Calculations on Ca2AlMoO5 (Cc, #9) with r²SCAN+U yield a formation energy relative to the convex hull of 26 meV per atom and a crystallographic density Dx of 4.06 g/cm³.